Computed values

1. NiPSe3 (nickel phosphorus triselenide) (C2/m, no. 12): r2SCAN mean atomic spin moment of nickel including its induced spin density 1.84 Bohr magnetons
2. pyrochlore ferric fluoride: r2SCAN+U mean atomic spin moment of iron including its induced spin density 5 Bohr magnetons
3. IrRa3O6 (C2/m, no. 12): r2SCAN mean atomic spin moment of iridium including its induced spin density 2.88 Bohr magnetons
4. Ga2CrSbO8 (Cmmm): r2SCAN+U mean atomic spin moment of chromium including its induced spin density 1 Bohr magnetons
5. VCs2Br4F2 (C2/m, no. 12): r2SCAN+U+rVV10 mean atomic spin moment of vanadium including its induced spin density 1 Bohr magnetons
6. Fe2LiKBr8 (P-3, no. 147): r2SCAN+U+rVV10 mean atomic spin moment of iron including its induced spin density 5 Bohr magnetons
7. Mg2MnWO6 (R3): r2SCAN+U mean atomic spin moment of manganese including its induced spin density 5 Bohr magnetons
8. RbKVCl6 (C2): r2SCAN+U+rVV10 mean atomic spin moment of vanadium including its induced spin density 1 Bohr magnetons